{"compound": "InGaAsSb", "space_group": "R3m", "method": "MACE-MPA-0 (machine-learned potential)", "incompressibility [GPa]": 48}
{"compound": "A7 Sb", "system": "at 1.5 gigapascals", "method": "DFT-PBEsol", "lowest q = 0 optical phonon frequency ν_opt (minus sign if imaginary) [cm^-1]": 80.63}
{"compound": "Cr2TiGe6", "space_group": "C222", "system": "biaxially strained by -3% in the (001) plane", "method": "DFT-PBEsol", "remark": "doubtful", "density of states within about 0.2 eV of the Fermi energy [states/eV per atom]": 0.319, "spin polarization near the Fermi level [%]": -33.03}
{"compound": "AlInO3", "space_group": "R32", "system": "biaxially strained by +1.6% in the (11-20) plane", "method": "DFT-PBEsol", "calculated smallest direct gap [eV]": 2.607}